Simulation summary

Compound, Space group, Case, Functional, Remark, Smallest first-neighbour distance of fluorine [Å], Longest F bond length in the first coordination shell [Å]
rhombohedral IrNaF₆, #148, -1.5% uniaxial strain along [1-100], r²SCAN, "doubtful: the cells may be in different spin or electronic states, so their differences needn't come from the stated change", 1.880, 1.905